DFT results

Formula  Case  Method  Remark  Result
(111) surface of germanium with every outermost atom terminated by a single hydrogen atom  etch step (*Ge)2GeCl2 + HCl(g) → (*Ge)GeCl3 + *GeH (HCl breaking the Ge-Ge back bond; once the site has reacted with 1 HCl), 1.25 nm² surface cell  rev-vdW-DF2//r2SCAN+rVV10  r2SCAN+rVV10 missed its lab check on barriers  activation barrier (from the adsorbed state) 1.60 eV; transition-state energy (relative to the separated reactants) 1.34 eV; reverse barrier 1.35 eV
amorphous SiO2 with 4.1 F per nm²  etch step (*O)SiF3 + Cl2(g) → *OCl + SiClF3(g) (Cl2 breaking the last Si-O back bond; once the site has reacted with 1 HF), at a site where one Si atom starts bonded to F at 1.56, F at 1.56, F at 1.57, O at 1.60 Å, 1.45 nm² cell  RPBE//r2SCAN+rVV10  r2SCAN+rVV10 missed its lab check on barriers; a lower path may exist; one patch of a glass that a learned potential made; one site of one small amorphous model; the surface is metastable, as it has a lower form  activation barrier (from the adsorbed state) 3.46 eV; transition-state energy (relative to the separated reactants) 3.58 eV; reverse barrier (from the adsorbed products) 2.30 eV; overall barrier (largest rise from any state to a later one, desorption included) 3.58 eV
H-terminated 4H-SiC(11-20)  reaction AlCH3(g) + H* → AlH(CH3)* (insertion in a surface bond) at a surface Si atom, 1.07 nm² supercell  rev-vdW-DF2//r2SCAN+rVV10  not checked against measurements  activation barrier (from the adsorbed state) 1.03 eV; transition-state energy (relative to the separated reactants) 0.60 eV; reverse barrier 1.72 eV; overall barrier (largest rise from any state to a later one) 1.03 eV
a-Si3N4 with coverages of 4.3 nm⁻² for F and 4.3 nm⁻² for NH  etch step (*N)3SiF + H(g) → (*N)2SiHF + *N• (H• breaking the Si-N back bond, from the Si side), r(Si–F) 1.58 Å, r(Si–N) 1.73, 1.77 and 1.80 Å in the initial state, scission of the 1.80 Å bond, 1.16 nm² cell  rev-vdW-DF2//r2SCAN+rVV10  r2SCAN+rVV10 missed its lab check on barriers; a lower path may exist; its edge-sharing tetrahedra may be unusually reactive; one patch of a glass that a learned potential made; one site of one small amorphous model; semilocal DFT tends to lower or remove radicals' barriers; the surface is metastable, as it has a lower form  activation barrier (from the adsorbed state) 0.42 eV; transition-state energy (relative to the separated reactants) 0.14 eV; reverse barrier 0.81 eV; overall barrier (largest rise from any state to a later one) 0.42 eV
GaSb(110) at zero adsorbate coverage  etch step (*Br)(*SbH)GaBr2 → the surface without it + GaBr3(g) (GaBr3 leaving; once the site has reacted with 3 HBr), 1.58 nm² surface cell  r2SCAN+rVV10  not checked against measurements; no saddle was found  activation barrier 1.47 eV
(100) silicon with a 2×1 dimer reconstruction and every dimer atom singly I-terminated  etch step (*Si)2(*SiI)SiI + HCl(g) → (*Si)2SiICl + *SiHI (HCl breaking the Si-Si dimer bond), 1.18 nm² surface cell  HSE06-D3(BJ)//r2SCAN+rVV10  r2SCAN+rVV10 missed its lab check on barriers; includes the strain of a crowded layer  activation barrier (from the adsorbed state) 2.64 eV; transition-state energy (relative to the separated reactants) 2.40 eV; reverse barrier 1.40 eV
hydroxylated m-HfO2(001) surface with 7.6 nm⁻² of bridging OH  reaction O-H* + TiCl4 → O-TiCl3* + HCl (first ligand exchange), 1.06 nm² supercell  rev-vdW-DF2//r2SCAN+rVV10  r2SCAN+rVV10 missed its lab check on barriers; a lower path may exist  activation barrier (from the adsorbed state) 1.39 eV; transition-state energy (relative to the separated reactants) -0.42 eV; reverse barrier (from an intermediate) 1.30 eV
adsorbate-free AlN(10-10)  reaction GaCl3(g) → GaCl2* + Cl* (dissociative adsorption; GaCl2 goes to the N atom and Cl to the Al atom) at two top atoms that face each other across a trough (bare Al and bare N), 1.23 nm² surface cell  ωB97M-V//r2SCAN+rVV10  r2SCAN+rVV10 missed its lab check on barriers; other bonds change too  activation barrier (from the adsorbed state) 0.18 eV; transition-state energy (relative to the separated reactants) -3.82 eV; reverse barrier 0.05 eV
clean GaAs(001) with the β2(2×4) reconstruction  reaction Si2H6(g) → SiH3* + SiH3* (dissociative adsorption; SiH3 goes to the Ga atom and SiH3 to the As atom) at a threefold atom at the trench's edge and the dimer atom that it bears (bare Ga and bare As), 2.55 nm² surface cell  HSE06-D3(BJ)//r2SCAN+rVV10  r2SCAN+rVV10 missed its lab check on barriers  activation barrier (from the adsorbed state) 1.47 eV; transition-state energy (relative to the separated reactants) 0.65 eV; reverse barrier 2.05 eV; overall barrier (largest rise from any state to a later one) 1.47 eV
a-Si:H with 10 at.% H (H12Si108 model)  reaction Si-Si + H2S → Si-SH + H-Si of one molecule with one Si-Si bond, at one 2.45 Å bond picked for a low product, with the attacked Si bonded to 1 H and 3 Si, and the leaving Si to 4 Si at angles of 109°, 119° and 122° to the bond  r2SCAN on r2SCAN+rVV10 geometries  barely checked against measurements; a learned potential made the glass; other bonds change too; probably about 0.2 eV too low, to judge by coupled cluster on molecules  activation barrier (from the molecule's lowest state beside the bond) 1.64 eV
amorphous SiO2 with one OH group to six Si (modelled as Si36O75H6)  reaction Si-OH + CH3OH → Si-OCH3 + H2O of one molecule with one Si-OH bond, at one 1.61 Å bond picked for a low transition state, with the attacked Si bonded to 4 O, and the leaving O to 1 H and 1 Si at an angle of 121° to the bond  r2SCAN on r2SCAN+rVV10 geometries  barely checked against measurements; the glass is a bond-switching model; probably about 0.2 eV too low, to judge by coupled cluster on molecules; the highest of 2 saddles  activation barrier (from the molecule's lowest state beside the bond) 1.20 eV
CuCl(110) surface  ligand transfer Cl* + Zn(CH3)2 → CH3* + ZnCl(CH3), which hands CH3 to a top Cu atom (originally bonded to 3 Cl), 1.60 nm² surface cell  r2SCAN+rVV10  this method missed its lab check on barriers; a lower path may exist; the whole slab distorted, so it may not be the real surface  activation barrier (from the adsorbed state) 0.85 eV; transition-state energy (relative to the separated reactants) -0.04 eV; reverse barrier (from the adsorbed products) 0.48 eV